Compound	Space group	Method	Remark	Result
stannite-type Cu2SiTe4Zn	-	Boltzmann equation in r²SCAN	-	ratio of the best direction's lattice thermal conductivity to the worst's at 300 K by the Boltzmann equation in r2SCAN 1.27; lattice thermal conductivity in its worst direction at 300 K by the Boltzmann equation in r2SCAN 7.32 W/(m K); mean width of the phonons, as a share of their frequency, in r2SCAN at 300 K 1.0 %; mean lattice thermal conductivity at 300 K by the Boltzmann equation in r2SCAN 8.63 W/(m K)
rhombohedral Hf6NO	R-3, #148	Boltzmann equation in r²SCAN	without scattering by electrons; metallic, and in good metals electrons carry most of the heat; the lattice part leaves out scattering by electrons, so may be too high	ratio of the best direction's lattice thermal conductivity to the worst's at 300 K by the Boltzmann equation in r2SCAN 1.17; lattice thermal conductivity in its worst direction at 300 K by the Boltzmann equation in r2SCAN 13.11 W/(m K); mean lattice thermal conductivity at 300 K by the Boltzmann equation in r2SCAN 13.85 W/(m K); mean lattice thermal conductivity in r2SCAN at 300 K in grains of 20 nm 4.49 W/(m K)
orthorhombic scandium indium oxide Sc2InO	Cmcm, #63	Boltzmann equation in r²SCAN	without scattering by electrons; metallic, and in good metals electrons carry most of the heat; the lattice part leaves out scattering by electrons, so may be too high	ratio of the best direction's lattice thermal conductivity to the worst's at 300 K by the Boltzmann equation in r2SCAN 2.91; lattice thermal conductivity in its worst direction at 300 K by the Boltzmann equation in r2SCAN 4.74 W/(m K); mean lattice thermal conductivity in r2SCAN at 300 K 10.4 W/(m K)
orthorhombic yttrium manganese gallium oxide YMnGaO5	Pbam, #55	Boltzmann equation in r²SCAN	without scattering by spins	ratio of the best direction's lattice thermal conductivity to the worst's at 300 K by the Boltzmann equation in r2SCAN 1.59; lattice thermal conductivity in its worst direction at 300 K by the Boltzmann equation in r2SCAN 8.50 W/(m K); mean lattice thermal conductivity at 300 K by the Boltzmann equation in r2SCAN 11.01 W/(m K)
GaTiO3	P-3	Boltzmann equation in r²SCAN	-	ratio of the best direction's lattice thermal conductivity to the worst's at 300 K by the Boltzmann equation in r2SCAN 1.33; lattice thermal conductivity in its worst direction at 300 K by the Boltzmann equation in r2SCAN 11.34 W/(m K); mean width of the phonons, as a share of their frequency, in r2SCAN at 300 K 2.9 %; mean lattice thermal conductivity at 300 K by the Boltzmann equation in r2SCAN 13.84 W/(m K)
Ga4GeBi2Se	I-42m	Boltzmann equation in r²SCAN+rVV10	without scattering by electrons	ratio of the best direction's lattice thermal conductivity to the worst's at 300 K by the Boltzmann equation in r2SCAN 1.28; lattice thermal conductivity in its worst direction at 300 K by the Boltzmann equation in r2SCAN 4.68 W/(m K); mean lattice thermal conductivity at 300 K by the Boltzmann equation in r2SCAN 5.56 W/(m K)
tetragonal palladium chromium titanium oxide PdCrTiO6	P42nm, #102	Boltzmann equation in r²SCAN	without scattering by spins	ratio of the best direction's lattice thermal conductivity to the worst's at 300 K by the Boltzmann equation in r2SCAN 1.25; lattice thermal conductivity in its worst direction at 300 K by the Boltzmann equation in r2SCAN 4.83 W/(m K); mean lattice thermal conductivity in r2SCAN at 300 K 5.64 W/(m K)
CuGa2AsSe2	I-4m2	Boltzmann equation in r²SCAN+rVV10	-	ratio of the best direction's lattice thermal conductivity to the worst's at 300 K by the Boltzmann equation in r2SCAN 1.45; lattice thermal conductivity in its worst direction at 300 K by the Boltzmann equation in r2SCAN 8.14 W/(m K); mean width of the phonons, as a share of their frequency, in r2SCAN with dispersion forces at 300 K 1.5 %; mean lattice thermal conductivity at 300 K by the Boltzmann equation in r2SCAN 10.55 W/(m K)
monoclinic S2SeZn3	Cc, #9	Boltzmann equation in r²SCAN	-	ratio of the best direction's lattice thermal conductivity to the worst's at 300 K by the Boltzmann equation in r2SCAN 1.19; lattice thermal conductivity in its worst direction at 300 K by the Boltzmann equation in r2SCAN 16.36 W/(m K); mean width of the phonons, as a share of their frequency, at 300 K by the Boltzmann equation in r2SCAN 1.47 %; mean lattice thermal conductivity at 300 K by the Boltzmann equation in r2SCAN 17.88 W/(m K); mean lattice thermal conductivity in r2SCAN at 300 K in grains of 20 nm 2.92 W/(m K)
tetragonal Ag6Fe2Pb3S12Zn	I-4, #82	Boltzmann equation in r²SCAN	without scattering by electrons or spins; metallic, and in good metals electrons carry most of the heat; the lattice part leaves out scattering by electrons, so may be too high	ratio of the best direction's lattice thermal conductivity to the worst's at 300 K by the Boltzmann equation in r2SCAN 1.19; lattice thermal conductivity in its worst direction at 300 K by the Boltzmann equation in r2SCAN 0.62 W/(m K); mean lattice thermal conductivity in r2SCAN at 300 K 0.703 W/(m K)
cubic silver hafnium telluride Ag3HfTe4	P-43m, #215	Boltzmann equation in r²SCAN	without scattering by electrons; metallic, and in good metals electrons carry most of the heat; the lattice part leaves out scattering by electrons, so may be too high	ratio of the best direction's lattice thermal conductivity to the worst's at 300 K by the Boltzmann equation in r2SCAN 1.00; lattice thermal conductivity in its worst direction at 300 K by the Boltzmann equation in r2SCAN 1.06 W/(m K); mean lattice thermal conductivity at 300 K by the Boltzmann equation in r2SCAN 1.06 W/(m K)
monoclinic gadolinium molybdate	C2/c, #15	Boltzmann equation in r²SCAN	without scattering by spins	ratio of the best direction's lattice thermal conductivity to the worst's at 300 K by the Boltzmann equation in r2SCAN 1.19; lattice thermal conductivity in its worst direction at 300 K by the Boltzmann equation in r2SCAN 0.88 W/(m K); mean lattice thermal conductivity in r2SCAN at 300 K 0.973 W/(m K)
trigonal calcium zinc oxide CaZn7O8	P3m1, #156	Boltzmann equation in r²SCAN	-	ratio of the best direction's lattice thermal conductivity to the worst's at 300 K by the Boltzmann equation in r2SCAN 1.08; lattice thermal conductivity in its worst direction at 300 K by the Boltzmann equation in r2SCAN 12.64 W/(m K); mean width of the phonons, as a share of their frequency, at 300 K by the Boltzmann equation in r2SCAN 1.45 %; mean lattice thermal conductivity in r2SCAN at 300 K 12.98 W/(m K)
cubic silver manganese tantalum selenide Ag6MnTaSe8	F-43m, #216	Boltzmann equation in r²SCAN	without scattering by spins	ratio of the best direction's lattice thermal conductivity to the worst's at 300 K by the Boltzmann equation in r2SCAN 1.00; lattice thermal conductivity in its worst direction at 300 K by the Boltzmann equation in r2SCAN 0.95 W/(m K); mean lattice thermal conductivity in r2SCAN at 300 K 0.946 W/(m K)
tetragonal ordered Cd0.2Zn0.8O	I-4m2, #119	Boltzmann equation in r²SCAN	-	ratio of the best direction's lattice thermal conductivity to the worst's at 300 K by the Boltzmann equation in r2SCAN 2.34; lattice thermal conductivity in its worst direction at 300 K by the Boltzmann equation in r2SCAN 8.03 W/(m K); mean width of the phonons, as a share of their frequency, in r2SCAN at 300 K 0.9 %; mean lattice thermal conductivity at 300 K by the Boltzmann equation in r2SCAN 15.20 W/(m K)
CuHg2InSe4	Cm	Boltzmann equation in r²SCAN+rVV10	without scattering by electrons	ratio of the best direction's lattice thermal conductivity to the worst's at 300 K by the Boltzmann equation in r2SCAN 1.73; lattice thermal conductivity in its worst direction at 300 K by the Boltzmann equation in r2SCAN 0.46 W/(m K); mean lattice thermal conductivity at 300 K by the Boltzmann equation in r2SCAN 0.62 W/(m K); mean lattice thermal conductivity in r2SCAN with dispersion forces at 300 K in grains of 20 nm 0.473 W/(m K)